{"compound": "gas-phase ion-pair process e⁻ + Bi(SiH3)2 → Bi(SiH3)⁺ + SiH3⁻ + e⁻", "method": "PBE0-D3(BJ)//ωB97X-D3(BJ)", "remark": "not checked against measurements", "0 K thermochemical threshold energy [eV]": 8.30}
{"compound": "I⁺ fragment ion production via e⁻ + GaI2 → GaI + I⁺ + 2e⁻ in the gas phase", "method": "r2SCAN-D4//ωB97X-D3(BJ)", "remark": "not checked against measurements", "0 K thermochemical threshold energy [eV]": 11.66}